Calculated properties

HSE06+rVV10 on r2SCAN+rVV10 geometries predicts that single K atom on Se-deficient freestanding monolayer InSe, one Se atom removed from the top surface (remark: not checked against measurements) has a crossing barrier from the upper face to the lower face, with the landed adatom as initial state of 3.03 eV and a ΔE‡ for upward passage through the sheet, relative to the landing site on the lower face of 3.24 eV.